First-principles data

ScTiP [P4/nmm], (101) surface, 13.1 Å film | rev-vdW-DF2 | N(E) within ~0.2 eV of EF 1.152 states/eV per atom